Calculated properties

ωB97X-D3(BJ) predicts that gaseous SF3Cl⁺ (doublet, in loosely held pieces, cation of: chlorotrifluorosulfur) has a vibrational zero-point energy of 0.284 eV, a lowest harmonic vibrational frequency of 87 cm⁻¹ and a highest harmonic vibrational frequency of 993 cm⁻¹.

r2SCAN meta-GGA gives InAs (F-43m) (in tension along [100], other stresses relaxed) a lateral strain normal to both the tensile axis and [010] at 30% elongation of -7.1 %, a lateral strain normal to both the tensile axis and [010] at 32.5% elongation of -7.8 %, a lateral strain normal to both the tensile axis and [010] at 35% elongation of -8.6 % and a lateral strain normal to both the tensile axis and [010] at 37.5% elongation of -10.1 %.

r²SCAN+rVV10 gives Al4/Ag(111) (lowest heaped or upright form) a shortest Al-Al distance in the cluster of 2.57 Å, a shortest adsorbate–Ag(surface) distance of 2.55 Å, a net Bader charge of the cluster of 2.06 e, a Hirshfeld net spin population N↑ − N↓ of the cluster of 0.0 μB and an adhesion energy relative to the free cluster frozen in its supported geometry (positive = bound) of 6.29 eV.

r2SCAN meta-GGA gives an O atom (bonded to 3 Ga; 3.75 Å from the defect) at an O vacancy holding one H (charge -1; as H on metal; the missing O was bonded to 3 Ga; nearest metals Ga at 1.7 Å, Ga at 1.9 Å, Ga at 2.2 Å, Ga at 2.7 Å and Ga at 3.2 Å) in Ga$_2$O$_3$ in the amorphous phase (remark: not checked against measurements; a learned potential made the glass; metals trap two of the electrons, and in HSE06 such forms are almost never as stable as charge +1; without the cell's charged background, about 0.2 eV higher per unit of positive charge; with the core hole its sign may differ) an initial-state O 1s core-level shift (CLS) from the mean O binding energy in the defect-free film of -0.46 eV and a change in the atom's initial-state O 1s binding energy on introducing the defect of -0.41 eV.

r²SCAN+rVV10 on rev-vdW-DF2 geometries gives an ordered monolayer of the amine C4H11N (R-NH2 → RNH2*, R = butyl) on unmodified molybdenum (110) (remark: this kind of calculation missed its lab check) a surface coverage that minimizes the energy per molecule (out of 3.58, 4.09 and 4.77) of 3.58 molecules/nm².

B2GP-PLYP-D3(BJ)//ωB97X-D3(BJ) gives gaseous CoCl(OH) (name: chloro(hydroxo)cobalt) (remark: not checked against measurements; spin-contaminated; an electronic state is unsure) an anion vertical detachment energy of 1.94 eV.

r2SCAN meta-GGA gives a C interstitial defect in alpha-alumina (#167) (charge 0, C1 symmetry, local vibrational mode: the highest of 2, mainly a stretch of O-C) (remark: its lab check passed, but had no case like this) a change in harmonic wavenumber when the defect's carbon-12 atom is replaced by carbon-13 of -29.3 cm⁻¹ and a Δω$_{harm}$ (¹⁶O → ¹⁸O at an O site 1.31 Å from the defect C) of -34.1 cm⁻¹.

r2SCAN meta-GGA predicts that a Ga atom (bonded to 4 O; 3.32 Å from the defect) at an O vacancy holding two H (charge +2; as one H on metal and a hydroxyl; the missing O was bonded to 1 In and 2 Ga; nearest metals Ga at 1.7 Å, Ga at 2.2 Å, In at 2.4 Å, In at 3.2 Å and Ga at 3.4 Å) in amorphous indium-gallium oxide (3:1 In:Ga) (remark: such values missed their lab check; a learned potential made the glass; includes a lasting rearrangement of the glass) has a ⁷¹Ga NMR quadrupolar coupling parameter C_Q of 15.2 MHz and a quadrupolar asymmetry of 0.40.